Computed values

Compound	Space group	Case	Functional	Remark	Largest single-site spin moment (m$_{max}$) [Bohr magnetons]
Cs$_2$NaMnH$_6$	No. 164	-	sX-LDA	-	2.685
Mn3AlB4	Pmmm	-	r2SCAN	doubtful: the cell may not be fully relaxed	1.972
orthorhombic lanthanum gallate	-	C atom occupying an O lattice site (C$_{O}$) (site 1 of 2), substitution level 1/24	r2SCAN	doubtful: two programs disagree under PBEsol	1.088
MnRhCl$_6$	No. 5	nanosheet, 2L	LDA	-	3.548
CaH$_2$F$_4$	No. 70	neutral missing F atom (v$_{F}$), 28 atoms/cell	HSE06	doubtful: two programs disagree under PBEsol	0.343
TlMnSbI$_6$(11$\bar{2}$0) surface	No. 149	d$_{slab}$ = 3.8 Å	PBEsol	-	4.327
FrCuCl$_3$	No. 15	-	r2SCAN	-	0.582
NiCO$_5$	No. 1	nanosheet, 2L	rVV10	doubtful: the run may have ended in a false, metastable or unconverged electronic or spin state	1.101